RuCo4Ni [Amm2], (110) surface, 4.3 Å film by WC → calculated E$_g$ 0.00 eV
(010)-oriented intermetallic Ti$_6$RuCu$_5$ surface [Cmm2], 19.6 Å thick layer by HISS → calculated E$_g$ 0.00 eV
Nb$_4$WSi$_3$ (niobium tungsten silicide) [I4/mcm] by optB88-vdW → calculated E$_g$ 0.00 eV
PdPbF$_6$ (palladium lead fluoride) [R$\bar{3}$m], (11$\bar{2}$0) facet, 3.7 Å thick layer by HSE06 hybrid DFT → calculated E$_g$ 3.45 eV
TiCoGe$_2$ (titanium cobalt germanide) [P4/nmm], (100) facet, 9.2 Å thick layer by HSE06 hybrid DFT → calculated E$_g$ 0.00 eV
Pb$_3$STe$_2$ [C2/m] by GW (G₀W₀@r2SCAN) → calculated E$_g$ 0.88 eV
SrSnS$_2$ (strontium tin sulfide) [P2$_1$/m], (010) facet, 6.2 Å thick layer by HSE06 hybrid DFT → calculated E$_g$ 1.14 eV
VSn$_2$Se$_6$ (vanadium tin selenide) [C2/m] by HSE06+D3(BJ) (remark: doubtful: the cells may differ in a second way, such as a distortion that only some of them made, so their differences needn't come from the stated change) → calculated E$_g$ 0.00 eV
(100)-oriented intermetallic CaPd$_4$In$_2$ surface [P4$_2$/mnm], 11.7 Å thick layer by r2SCAN meta-GGA → calculated E$_g$ 0.00 eV
(101)-oriented intermetallic BaMg$_2$Bi$_2$ surface [I4/mmm], 13.2 Å thick layer by AM05 → calculated E$_g$ 0.65 eV
AgSnCl$_3$ (silver tin chloride) [R$\bar{3}$], (10$\bar{1}$0) facet, 4.1 Å thick layer by HSE12 → calculated E$_g$ 4.53 eV
TaRh5Ga4 [P4/mmm], (110) surface, 6.2 Å film by DFT (PBEsol) → calculated E$_g$ 0.00 eV
Mg$_2$Pb$_2$SnS$_5$ (magnesium lead tin sulfide) [R3m], (11$\bar{2}$0) facet, 5.9 Å thick layer by HISS → calculated E$_g$ 1.41 eV
HgMg$_2$ZnTe$_4$ (mercury magnesium zinc telluride) [Pmm2] by DSH → calculated E$_g$ 2.12 eV
TaFeB$_4$ (tantalum iron boride) [P6/mmm] by HSE06 hybrid DFT → calculated E$_g$ 0.00 eV
CuGeAsS [R3m], (11-20) surface, 3.8 Å film by DFT-LDA → calculated E$_g$ 1.13 eV
CdSnS$_2$ (cadmium tin sulfide) [P6$_3$mc] by HISS → calculated E$_g$ 1.75 eV
ZrRhGe (zirconium rhodium germanide) [Pnma] by vdW-DF2 → calculated E$_g$ 0.00 eV
intermetallic La$_6$Ag$_5$Al, thin film exposing the (010) face, approx. thickness: 8 Å, orientation: {110} (parent cubic basis), substitution: Au for outermost Ag by HSE06 hybrid DFT → calculated E$_g$ 0.00 eV
intermetallic Mg$_4$PdAl, thin film exposing the (100) face, approx. thickness 10 Å, Ag instead of the outermost Mg by HSE06 hybrid DFT → calculated E$_g$ 0.00 eV
ZrMnGe (zirconium manganese germanide), thin film exposing the (001) face, slab thickness of about 14 Å, surface indexed in the ordered cell by PBEsol+DMFT → calculated E$_g$ 0.00 eV
intermetallic Mn$_3$Fe$_3$Ni$_4$ [P4/mmm] by DFT (PBEsol) (remark: doubtful) → calculated E$_g$ 0.00 eV
BaAuSn, (100) film, about 10 Å thick (on the ordered crystal's own axes), with Ge for the outermost Sn by r2SCAN meta-GGA → calculated E$_g$ 0.00 eV
CrTe$_2$I [C2/m] by DFT-LDA → calculated E$_g$ 0.17 eV
RbMnP [P4/nmm] by HSE06 hybrid DFT → calculated E$_g$ 0.00 eV
(0001)-oriented intermetallic Ta$_2$W$_5$ surface [R$\bar{3}$m], 6.4 Å thick layer by HSE06 hybrid DFT → calculated E$_g$ 0.00 eV
Mg$_2$CdHgSe$_4$ (magnesium cadmium mercury selenide) [Cm], (010) facet, 6.4 Å thick layer by HSE06 hybrid DFT → calculated E$_g$ 2.63 eV
PbCO$_2$Cl [C2/m] by TASK → calculated E$_g$ 4.01 eV
intermetallic NbW, thin film exposing the (010) face, ~11 Å thick ({100} of the parent cubic lattice) by HSE06 hybrid DFT → calculated E$_g$ 0.00 eV
ZnPb$_3$SSe$_3$ [Amm2] by DFT-LDA → calculated E$_g$ 0.21 eV
intermetallic V$_3$Mo$_4$ [I4/mmm] by HSE06 hybrid DFT → calculated E$_g$ 0.00 eV
PdPt$_2$F$_9$ (palladium platinum fluoride) [P321] by PBEsol+DMFT → calculated E$_g$ 0.00 eV